Computed values

| compound | system | theory | remark | result |
|---|---|---|---|---|
| bare W(110) slab | surface W atom (bonded to 10 W, and to Cl and Si of the adsorbate; 0.1 Å above the adsorbate-free surface's top heavy atom; one of 2 alike) beside the adsorbed product of the step SiCl4 → SiCl3* + Cl*, 0.88 nm⁻² coverage | RPBE ΔSCF on r²SCAN+rVV10 geometries | its lab check passed, but had no case like this; the product may have lower forms | W 4f7/2 binding energy (referenced to the Fermi level, calibrated to one measured line) 31.31 eV; ΔEB(W 4f7/2) relative to the substrate line -0.08 eV |
| clean (0001)-oriented α-Al₂O₃ surface | W atom (bonded to O and 4 Cl, and to O of the surface) of intact adsorbed WOCl4, 0.73 nm⁻² coverage | r²SCAN ΔSCF on r²SCAN+rVV10 geometries | its lab check passed, but had no case like this; partly dissociated, with a bond stretched by over 18%; its calibration, in a metal, may not carry over; at best metastable, as a reacted form is lower; a bond of the surface opens; less sure, as electrons probably drifted into a level that the hole pulls down; functionals disagree widely; less sure for a transition metal in a compound | W 4f7/2 BE (vs. E_vac of the adsorbate-free surface, one-point calibration to experiment) 41.18 eV |
| amorphous InGaZnO₄ bearing 6.9 OH groups per square nanometer | W atom (in F4W; bonded to 4 F, and to 2 O of the surface) of the adsorbed product of the step O-H* + O-WF5* → (O)2WF4* + HF (earlier: WF6 binds at O-H and loses F as HF), 0.86 nm⁻² coverage | r²SCAN ΔSCF on r²SCAN+rVV10 geometries | its lab check passed, but had no case like this; one small patch, and a learned potential made the glass; the surface is metastable, as it has a lower form; its calibration, in a metal, may not carry over; the product may have lower forms; less sure, as electrons probably drifted into a level that the hole pulls down; functionals disagree widely; less sure for a transition metal in a compound | W 4f7/2 BE (vs. E_vac of the adsorbate-free surface, one-point calibration to experiment) 41.73 eV |
| fluorinated (1̄11) facet of m-HfO₂ (θ_F = 18.3 nm⁻²) | W atom (bonded to 6 C) of intact adsorbed W(CO)6, 0.76 nm⁻² coverage | r²SCAN ΔSCF on r²SCAN+rVV10 geometries | its lab check passed, but had no case like this; the surface is metastable, as it has a lower form; its calibration, in a metal, may not carry over; a bond of the surface opens; less sure for a transition metal in a compound | W 4f7/2 BE (vs. E_vac of the adsorbate-free surface, one-point calibration to experiment) 37.99 eV |
| W(110)/m-HfO₂(010)/W(110) stack with 5.6 extra O atoms per nm² | W atom (bonded to 1 O at 2.04 Å and 10 W at 2.71 to 3.18 Å; bonded to the added O; 4.4 Å into the electrode from the electrode's other outer plane) at interstitial O (3.5 Å into the electrode from the electrode's outer plane) in a stack | LAK ΔSCF on r²SCAN geometries | atoms' shifts narrowly missed their lab check; one small model of the interface | W 4f7/2 BE (vs. EF, calibrated to one measured line) 31.40 eV; W 4f XPS chemical shift from the mean line of the electrode interior in the defect-free stack 0.24 eV |
| bare Cu(111) slab | W atom (in C5O5W; bonded to 5 C, and to 2 Cu of the surface) of the adsorbed product of the step W(CO)6 → W(CO)5* + CO*, 1.14 nm⁻² coverage | PBEsol ΔSCF on r²SCAN+rVV10 geometries | its lab check passed, but had no case like this; its calibration, in a metal, may not carry over; the product may have lower forms; less sure for a transition metal in a compound | W 4f7/2 binding energy (referenced to the Fermi level, calibrated to one measured line) 31.23 eV |
| structurally distorted (100)-oriented cubic TaN with a bare surface | W atom (in C12H30N4W; bonded to 4 N, and to N of the surface) of reacted W(NtBu)2(NMe2)2 (split into C10H24N3W (on N and Ta) and C2H6N (on Ta)), 0.65 nm⁻² coverage | RPBE ΔSCF on r²SCAN+rVV10 geometries | its lab check passed, but had no case like this; the thin slab distorts; the surface is metastable, as it has a lower form; the slab is probably too thin, so it may be 0.4 eV off; its calibration, in a metal, may not carry over; other products may be lower; less sure for a transition metal in a compound | W 4f7/2 binding energy (referenced to the Fermi level, calibrated to one measured line) 32.44 eV |
| bare Ir(111) slab | W atom (in Cl3W; bonded to 3 Cl, and to 4 Ir of the surface) of the adsorbed product of the step WCl4* → WCl3* + Cl* (earlier: WCl5 dissociates at its bond to Cl), 0.98 nm⁻² coverage | PBEsol ΔSCF on r²SCAN+rVV10 geometries | its lab check passed, but had no case like this; its calibration, in a metal, may not carry over; the product may have lower forms; less sure for a transition metal in a compound | W 4f7/2 binding energy (referenced to the Fermi level, calibrated to one measured line) 32.26 eV |